Calculated properties

(111) face of silicon whose topmost atoms each carry a single hydrogen atom, C atom (in C5H3F6O2; bonded to 3 F and C; one of 2 alike) of reacted hexafluoroacetylacetone (enol) (turned into C5H3F6O2 (with H from the slab, on Si)), adsorbate coverage of 0.87 per nm² / HSE06 ΔSCF on r²SCAN+rVV10 geometries (remark: its lab check passed, but had no case like this; other products may be lower; less sure, as electrons probably drifted into a level that the hole pulls down) / core-level C 1s binding energy (from the vacuum level of the adsorbate-free surface, calibrated to one measured line) 297.29 eV
α-cristobalite SiO2(101) with 4.9 Q³ silanols/nm², C atom (in C8H19MoN2O; bonded to N and 3 C; one of 2 alike) of the adsorbed product of the step O-Mo(NtBu)2(NMe2)* + H2O → O-Mo(NtBu)2(OH)* + HNMe2 (earlier: Mo(NtBu)2(NMe2)2 binds at O-H and loses NMe2 as HNMe2), adsorbate coverage of 0.61 per nm² / HSE06 ΔSCF on r²SCAN+rVV10 geometries (remark: its lab check passed, but had no case like this; the product may have lower forms) / core-level C 1s binding energy (from the vacuum level of the adsorbate-free surface, calibrated to one measured line) 291.53 eV
amorphous HfO2 with 6.7 OH per nm², C atom (bonded to 3 H and C; one of 2 alike) of intact adsorbed acetone, coverage 0.84 per nm² / HSE06 ΔSCF on r²SCAN+rVV10 geometries (remark: its lab check passed, but had no case like this; one small patch, and a learned potential made the glass; a bond of the surface opens) / core-level C 1s binding energy (from the vacuum level of the adsorbate-free surface, calibrated to one measured line) 289.27 eV
metal-insulator-metal stack (amorphous SiO2, TiN(001) electrodes, O excess of 1.7 atoms/nm²), added C atom (bonded to 3 Si at 1.74 to 1.81 Å; 2.7 Å into the amorphous SiO2 from the electrode's outer plane) at C on O's site (2.7 Å into the amorphous SiO2 from the electrode's outer plane) in a stack / PBEsol ΔSCF on r²SCAN geometries (remark: atoms' shifts narrowly missed their lab check; one small model of the interface; atoms move off their sites; the oxide's binding energies are probably too high) / core-level C 1s binding energy (from the Fermi level, calibrated to one measured line) 282.19 eV
Ir(111) with one fcc-bound O atom per four top-layer Ir atoms (2×2 periodicity), C atom (in CH3; bonded to 3 H, and to Ir of the surface; one of 2 alike) of reacted InMe3 (split into CH3In (on Ir) and 2 × CH3 (on Ir)), adsorbate coverage of 0.98 per nm² / r²SCAN ΔSCF on r²SCAN+rVV10 geometries (remark: its lab check passed, but had no case like this; other products may be lower) / core-level C 1s binding energy (from the Fermi level, calibrated to one measured line) 282.78 eV
gaseous N,N'-diisopropyl-N'',N''-dimethylguanidine (Hguan), C atom (bonded to H, N and 2 C; C-N 1.47 Å, C-C 1.52 to 1.53 Å), free molecule / HSE06 ΔSCF on r²SCAN+rVV10 geometries / core-level C 1s binding energy (from the vacuum level, calibrated to one measured line) 291.53 eV / core-level C 1s binding-energy shift (relative to C bonded to 4 H in gaseous CH4) 0.69 eV
β-Si3N4(0001) termination carrying 6.0 NH2 + 6.0 NH per nm², C atom (bonded to 3 H and In; one of 3 alike) of intact adsorbed InMe3, adsorbate coverage of 0.67 per nm² / PBEsol ΔSCF on r²SCAN+rVV10 geometries (remark: its lab check passed, but had no case like this) / core-level C 1s binding energy (from the vacuum level of the adsorbate-free surface, calibrated to one measured line) 287.27 eV
Pt(111) (clean surface), C atom (in C9H9O3Ru; bonded to O and Ru) of the adsorbed product of the step Ru(dmbd)(CO)3 → C9H9O3Ru* + H* (Ru(dmbd)(CO)3 dissociates at a C-H bond of one of the diene's methyls; dmbd = 2,3-dimethylbutadiene), adsorbate coverage of 0.94 per nm² / RPBE ΔSCF on r²SCAN+rVV10 geometries (remark: its lab check passed, but had no case like this; the program warned about the relaxation's electronic state; the product may have lower forms) / core-level C 1s binding energy (from the Fermi level, calibrated to one measured line) 286.19 eV